Calculated properties

* MoSn3Ba4O12 [I4/mmm]: r²SCAN+U magnetic moment 0.00 μB/atom